First-principles data

rhombohedral Pb3SnS3Se(11-20) slab (space group R3m, #160), film thickness 4.2 Å | HISS+SOC (remark: doubtful: it includes the strain energy of another functional's geometry) | E_surf: 0.09 J m-2
Ta4Pt (space group I4/m) | PET-OMAD-S (machine-learned potential) | lowest zone-centre optic mode frequency (negative when imaginary): 90.07 1/cm
trigonal lanthanum iridium telluride (La6IrTe2) (space group P31m, #157), neutral Ir-on-Te antisite defect (IrTe), 27 atoms/cell | r²SCAN | N(E) within ~0.4 eV of E_F: 1.051 states/eV per atom
rhombohedral magnesium lead tin sulfide (MgPb3SnS5) (space group R3m, #160) | HSE06 | calculated band-gap energy: 0.51 eV